transition structure for the gas-phase insertion reaction between SiF4 and GeH2 to give GeH2FSiF3, along the singlet reaction coordinate by ωB97X-D3(BJ) -> bond-breaking Si···F distance 1.76 Å, MBO of the breaking Si–F bond 0.73, distance between the Si and Ge atoms of the bond being made 2.43 Å, Mayer bond index for the forming Si-Ge bond 0.74, distance between the Ge and F atoms of the bond being made 2.08 Å, Mayer bond index for the forming Ge-F bond 0.33
TS for the homogeneous vapor-phase exchange of ligands that converts PtF6 and SiH2I2 into PtF5I and SiH2FI, triplet pathway, step 2 of 2 by ωB97X-D3(BJ) -> distance between the Si and F atoms that become bonded in the reaction 1.65 Å, Si-F MBO (bond formed on reaction) 0.85